Calculated properties

| compound | space group | functional | calculated least direct gap [eV] |
|---|---|---|---|
| Nb-Co-Sn compound NbCoSn | F-43m, no. 216 | DFT-r2SCAN | 1.54 |